Simulation summary

Within r2SCAN with half a core hole, an O atom (neighbours Ga at 1.86 Å (which has 4 O), Ga at 1.90 Å (5 O), Ga at 2.02 Å (6 O)) in glassy Ga2O3 (sample 8, generated by quenching, no defect introduced, smeared by 1 eV, energy axis anchored to the peak position measured for ZnO) (remark: such values missed their lab check; a learned potential made the glass) is found to have an onset energy of the oxygen K-edge NEXAFS spectrum at the 0.25 Mb level of 532.97 eV, a centroid energy of the O K-edge absorption spectrum between 528 and 548 eV of 539.13 eV, an O K-edge XAS peak position (1st of 3 peaks) of 536.3 eV, an O K-edge XAS peak position (peak 2 of 3) of 538.3 eV and an O K-edge XANES peak position (peak 3 of 3) of 545.0 eV.
An O atom (neighbours Ga at 1.79 Å (which has 4 O), In at 2.04 Å (5 O), In at 2.27 Å (4 O); 3.27 Å from the defect) at an O vacancy (charge 0; the missing O was bonded to 2 In and 1 Ga; nearest metals In at 1.7 Å, In at 1.9 Å, Ga at 2.0 Å, In at 3.6 Å and In at 3.8 Å) in In-Ga-O in the amorphous phase (In:Ga at. ratio 2:1) (spectral broadening 1 eV, measured ZnO peak used as the energy calibration standard) was studied in LAK with a full core hole on r2SCAN geometries (remark: such values missed their lab check; a learned potential made the glass), where its onset energy of the oxygen K-edge NEXAFS spectrum at the 0.25 Mb level equals 531.58 eV, its centroid energy of the O K-edge absorption spectrum between 528 and 548 eV equals 538.53 eV, its O K-edge XAS peak position (1st of 3 peaks) equals 533.7 eV, its O K-edge XAS peak position (peak 2 of 3) equals 535.5 eV and its O K-edge XANES peak position (peak 3 of 3) equals 544.4 eV.